According to r²SCAN+rVV10, NH3 adsorbed on a full inhibitor layer of acetic acid (bound by AcOH + OH* → C2H3O2* + H2O; 3.4 per nm²) on amorphous SiO2 with 4.1 OH per nm² (1.45 nm² cell) (remark: one patch of a glass that a learned potential made; the slab has a lower form) has a minimum interatomic distance between N of the adsorbed molecule and H of the substrate surface of 1.63 Å, a minimum interatomic distance between H of the adsorbed molecule and O of the substrate surface of 2.08 Å and a Bader net charge of the adsorbate of 0.07 e.